{"compound": "monoclinic HfO2", "space_group": "P21/c", "system": "Se on O's site, on the O site with 4 Hf neighbours at a mean 2.20 Å, net spin 0 μB at charge +6 and 1 μB at charge +5, in a metastable form at charge +6", "method": "DD-r2SCAN", "remark": "it has rearranged away from the named sites; a lower electronic state was found; one charge is never the lowest (negative U); an unsure charge correction; the carrier changes its orbital on the way; one vibration describes it poorly; the host also self-traps holes; such barriers missed their lab check, and real ones can be far lower", "hole capture barrier Eb (classical, CCD, initial charge state q = +5) [eV]": 0.33, "Marcus activation energy for hole capture by the defect in charge state +5 [eV]": 0.27}